Calculated properties

transition-state theory on rev-vdW-DF2//r²SCAN+rVV10 run on α-quartz SiO2(0001) carrying 9.7 F per nm², etch step (*O)SiF3 + Cl(g) → *O• + SiClF3(g) (Cl• breaking the last Si-O back bond, from the Si side; once the site has reacted with 1 HF), 1.44 nm² supercell (remark: r2SCAN+rVV10 missed its lab check on barriers; semilocal DFT tends to lower or remove radicals' barriers; the products lie above the transition state) finished: log10 of the surface reaction rate constant in s⁻¹ at 25 °C, from the adsorbed state = -6.6, log10 of the surface reaction rate constant in s⁻¹ at 250 °C, from the adsorbed state = 1.4